DFT results

crystal & theory & shortest bond from adsorbate Ti to surface Al [Å] & shortest bond from adsorbate Ti to surface Ti [Å] & shortest bond from adsorbate C to surface Al [Å] & longest Ti-C bond length within the adsorbate [Å] & longest C-C bond length within the adsorbate [Å] \\
\hline
Ti(cyclo[CCHCHCHCH])Cp adsorbed on Al-terminated Al3Ti(110) & rev-vdW-DF2 & 2.78 & 2.81 & 2.06 & 2.44 & 1.48 \\